DFT results

Formula	Symmetry	Functional	Remark	Result
K4BeP2	R-3m	r2SCAN+rVV10	-	modulus of rigidity (G) 9 GPa; modulus of elasticity 23 GPa
La2BiN	P4/nmm	r²SCAN	only rough, in a semimetal	E_p,mid/E_p,max of the three principal plasma energies 0.91
BiRhS	P213	HSE06 with spin-orbit coupling where it matters, averaged at 300 K, over all directions	-	HSE06 mean hole effective mass m_h* 0.389 m_0
LaTaN3	P21/c	HSE06	-	computed band gap 1.43 eV